Simulation summary

the surface reaction (CH₃)₂NNH₂* → N(CH₃)₂* + NH₂* on Mo(110) precovered with 2.3 (Cp)/nm² (slab area 1.75 × 10⁻¹⁴ cm² per cell) was studied in rev-vdW-DF2 (remark: this method missed its lab check on clean surfaces' barriers; any barrier to entering the layer is left out), where its energy of the transition state relative to the gas-phase reactant equals -0.93 eV.
Within RPBE//rev-vdW-DF2, H loss from adsorbed HCOOH to give HCOO* and H* on Rh(111) after preadsorption of 1.3 C5H5 per nm² (slab area 1.57 × 10⁻¹⁴ cm² per cell) (remark: any barrier to entering the layer is left out) is found to have an energy of the transition state relative to the gas-phase reactant of 0.40 eV.
Within optB88-vdW//rev-vdW-DF2, the reaction Ru(PhEt)(chd)* → Ru(cyclo[C(CH2CH2)CHCHCHCHCH])(chd)* + H* on Ru(10-15) precovered with 5.9 CO per nm² (1.69 nm² cell, PhEt: ethylbenzene, chd: 1,3-cyclohexadiene) (remark: the same calculation in rev-vdW-DF2 missed its lab check on clean surfaces' barriers) is found to have an energy of the transition state relative to the gas-phase reactant of -3.31 eV and an energy of the transition state less that on the clean surface, both relative to the gas of 1.47 eV.
Within RPBE//rev-vdW-DF2, Si₂Cl₆(ads) → SiCl₂SiCl₃(ads) + Cl(ads) on MoSi₂(112) (tetragonal, Si termination, F precoverage 12.1 nm⁻²) (slab area 1.24 × 10⁻¹⁴ cm² per cell) (remark: the surface itself rearranges; the layer rearranges into a higher form than its reference, and a lower one may exist; may include a further rebuilding of the surface) is found to have an energy of the transition state relative to the gas-phase reactant of 6.38 eV.
Within RPBE//rev-vdW-DF2, the reaction SiH2Cl2* → SiH2Cl* + Cl* on Co/Si-terminated CoSi2(110) (remark: it probably has a faster way to split) is found to have an energy of the transition state relative to the gas-phase reactant of 0.90 eV.
AlI₃* → AlI₂* + I* on Al/Sc-terminated Al₃Sc(111) with 2.5 acac per nm² (2.03 nm² cell, acac: acetylacetonate) was studied in RPBE//rev-vdW-DF2 (remark: the layer rearranges into a higher form than its reference, and a lower one may exist; any barrier to entering the layer is left out), where its energy of the transition state relative to the gas-phase reactant equals 1.05 eV.
the reaction Ir(EtCp)(chd)* → Ir(cyclo[C(CHCH3)CHCHCHCH])(chd)* + H* on Ir(111) precovered with 5.6 CO per nm² (1.61 nm² cell, chd: 1,3-cyclohexadiene) was studied in RPBE//rev-vdW-DF2 (remark: any barrier to entering the layer is left out), where its energy of the transition state relative to the gas-phase reactant equals 2.00 eV.
Within optB88-vdW//rev-vdW-DF2, the reaction SiH3N(CH3)2* → SiH2N(CH3)2* + H* on Si-terminated Mo3Si(110) precovered with 17.7 Mo per nm² (1.35 nm² cell) (remark: the same calculation in rev-vdW-DF2 missed its lab check on clean surfaces' barriers; the saddle is mainly another motion than the bond's breaking) is found to have an energy of the transition state relative to the gas-phase reactant of -2.98 eV and an energy of the transition state less that on the clean surface, both relative to the gas of -1.01 eV.
Within rev-vdW-DF2, the elementary step Si₃H₈(ads) → SiH₃SiHSiH₃(ads) + H(ads) on CsCl-structured RuSi(110) terminated by both Ru and Si, at a trimethylenemethane precoverage of 2.1 nm⁻² (0.97 nm² cell, tmm: trimethylenemethane) (remark: this method missed its lab check on clean surfaces' barriers; the barrier may be far too high, as the path may not begin at the reactant's lowest pose) is found to have an energy of the transition state relative to the gas-phase reactant of -2.30 eV.